First-principles data

DFT-r2SCAN gives Be₄CdTe₅ [Pmn2₁] a theoretical VBM–CBM gap of 0.66 eV.
PBEsol, at the ground state's structure predicts that MgYPO₂N₂ [Pnma] has a predicted Ce³⁺ 5d level position below the host CBM of 0.22 eV.
SCAN predicts that MnHfSi [Pnma] has a net spin moment of 0.00 Bohr magnetons per atom.
DFT-r2SCAN predicts that Au2GaAl3 [Pn-3m] has a net spin moment of 0.00 Bohr magnetons per atom.
DFT-r2SCAN predicts that B₇N₅ [C2/m] has a theoretical VBM–CBM gap of 0.09 eV.
DFT-r2SCAN predicts that the Re₂Ta(110) surface [I4/mmm] has a surface formation energy of 3.00 J/m^2.
DFT-HSE06 predicts that Cu₂Li₂SiTe₃Se [Pnma] has a theoretical smallest direct band-gap energy Eg,dir of 1.80 eV.
DFT-r2SCAN predicts that a (100)-oriented surface of RbAlO₂ (rubidium aluminate) [Fd3̄m] has a surface formation energy of 1.23 J/m^2.
DFT-r2SCAN predicts that BeMn₁₅Ca₇BaP₁₆ [Cm] has a formation energy from the elements of -0.96 eV atom⁻¹.
r²SCAN+rVV10 predicts that LiCaTeI [P-3m1] has a m*_DOS,e of 2.80 m0, a valence-band DOS effective mass of 2.35 m0, a smallest splitting between the lowest and next conduction bands near the conduction band minimum of 0.06 eV, an electron effective mass in the lightest direction of 0.47 m0, an electron effective mass in the heaviest direction of 23.68 m0 and a magnitude of the exchange splitting of the conduction band edge of 0.00 eV.
DFT-HSE06 gives TaCu₃TeS₃ [R3m] a volume per atom of 22.9 Å³ per atom.
DFT-PBEsol gives Pd₁₅Ir₄Ti₁₃N₆ [Pm3̄m] a net spin moment of 0.00 Bohr magnetons per atom.